DFT results

According to PBEsol, Zr2Si2TeSe in P4mm (remark: doubtful) has an electron-phonon resistivity at 300 K of 29 μΩ cm. At the PBEsol level, Nb2AuC in No. 194 shows an average volume per atom of 15 Å³/atom. At the LDA level, rocksalt cadmium selenide (external pressure of 1 GPa) shows an average DOS within approximately ±0.2 eV of the Fermi level of 0.313 states/eV per atom and a ⟨vF⟩ of 4.631 10⁵ m/s. At the SevenNet-0 (machine-learned potential) level, YZr2N3 in No. 139 ((001) biaxial strain, ε∥ = +1%, ε⊥ = 0) (remark: without LO-TO splitting) shows a highest phonon wavenumber at q = 0 (without LO–TO splitting) of 462 cm⁻¹. At the revM06 level, InGa2AlAs4 in No. 121 shows an average volume per atom of 24 Å³/atom. At the PBEsol level, NaGaSe2O8 in C2/m shows a conduction-band effective mass of 0.51 m_0. At the SevenNet-l3i5 (machine-learned potential) level, BaCuAs2 in No. 63 (remark: without LO-TO splitting) shows a highest phonon wavenumber at q = 0 (without LO–TO splitting) of 169 cm⁻¹. According to PBEsol, CdBe6S7 in No. 160 has a wavenumber of the lowest-lying optical phonon at the Brillouin zone centre (negative if imaginary) of 43.40 cm⁻¹, an average high-frequency dielectric constant of 5.617, an isotropically averaged refractive index n(λ → ∞) of 2.370 and a refractive index difference ne − no of 0.061. At the r2SCAN level, Cs2HfCl4Br2 in No. 12 (+2% equibiaxial strain in (100)) shows an average volume per atom of 34 Å³/atom. At the r2SCAN level, ZnMn4S2Te3 in No. 160 shows a density ρ of 4.448 g cm⁻³, an average distance from each atom to its closest neighbor of 2.533 Å, an a-axis length of 4.249 Å, a lattice constant c of 52.43 Å and an average nearest-neighbor distance at the 4-coordinate Mn site of 2.631 Å. At the r2SCAN level, Co2Ni2GaHg3 in No. 69 shows a mean Hg–neighbor distance (8 nearest neighbors) of 2.673 Å. According to MACE-MPA-0 (machine-learned potential), Sn2Cd2SSe3 in No. 160 (in the unit cell of Sn2Ge2SSe3) (remark: without LO-TO splitting) has a highest phonon wavenumber at q = 0 (without LO–TO splitting) of 194 cm⁻¹. According to rev-vdW-DF2, Sr3MgCo2O6 in No. 5 (remark: not the ground state; doubtful: it includes the strain energy of another functional's geometry) has a mixing energy relative to SrMgO2 and SrCoO2 in the P3121 structure of 13.50 meV/atom. At the PET-MAD-S 1.6 (machine-learned potential) level, Ca2MgAl6C6 in No. 162 shows a speed of sound (shear waves, polycrystal) of 5.862 km/s and a Debye characteristic temperature from elastic data of 826.4 K. At the CHGNet 0.3.0 (machine-learned potential) level, InAl4AsSb4 in R3m (-1.5% uniaxial strain along [11-20]) (remark: without LO-TO splitting) shows a highest phonon wavenumber at q = 0 (without LO–TO splitting) of 258 cm⁻¹. According to HSE06, Mg2LaTaO6 in No. 148 has a calculated direct band gap of 5.890 eV. According to SevenNet-l3i5 (machine-learned potential), ScNi2Pb in No. 225 has a wavenumber of the lowest-lying optical phonon at the Brillouin zone centre (negative if imaginary) of 115.1 cm⁻¹. At the LDA level, ordered Cd0.2Zn0.8Te in No. 156 shows a calculated direct band gap of 0.667 eV. According to HSE06, Cr3Ga in No. 225 has a calculated electronic band gap of 0.0 eV. According to PBEsol, RbNaGe2H6 in Pm (on the lattice of KNaGe2H6) has a static dielectric constant ε0 of 11. At the PBEsol level, ScZnIn2 in No. 123 shows an average volume per atom of 20 Å³/atom. At the PBEsol level, Ti3Pd5 in No. 123 shows an average volume per atom of 15 Å³/atom. At the r2SCAN level, LaY3Pd4O10 in No. 6 ((001) biaxial strain, ε∥ = +2.4%, ε⊥ = 0) shows a static dielectric constant ε0 of 21. According to optB88-vdW, Cd4ZnTe5 in I-4m2 has an enthalpy of formation of -0.4 eV/atom. At the PBEsol+SOC level, LaHf2Ga2 in No. 139 shows an average DOS within approximately ±0.2 eV of the Fermi level of 1.191 states/eV per atom. According to PBEsol, MgCdZn3Te5 in Imm2 (remark: doubtful) has an average high-frequency dielectric constant of 8.226, a Tr(κL)/3 at 300 K of 5.271 W m-1 K-1, an isotropic average of the lattice thermal conductivity tensor at 300 K in the absence of isotopic disorder of 5.396 W m-1 K-1 and an isotropically averaged refractive index n(λ → ∞) of 2.868. According to r2SCAN, Ba2CoAgC in No. 123 has an a-axis length of 5.862 Å, a lattice constant c of 3.632 Å, a density ρ of 6.034 g cm⁻³, an average distance from each atom to its closest neighbor of 2.588 Å, a shortest center-to-vertex distance in the Co coordination polyhedron of 1.816 Å and a longest Co–neighbour distance in the first coordination sphere of 1.816 Å. According to HSE06, Ba2N2H in No. 15 (-1% equibiaxial strain in (001)) has an average volume per atom of 21 Å³/atom. At the PBEsol level, ZrGe2CuN in No. 123 shows a wavenumber of the lowest-lying optical phonon at the Brillouin zone centre (negative if imaginary) of -277.9 cm⁻¹. According to HSE06, VAgGa2 in No. 123 has an average volume per atom of 15 Å³/atom. According to PET-MAD-S 1.6 (machine-learned potential), Ti2TaAl3 in No. 65 has an enthalpy of formation of -0.4 eV/atom. According to r2SCAN, Au2SrSnCl6 in No. 148 has a density ρ of 4.640 g cm⁻³, an average distance from each atom to its closest neighbor of 2.546 Å and a mean Au–neighbor distance (6 nearest neighbors) of 3.238 Å.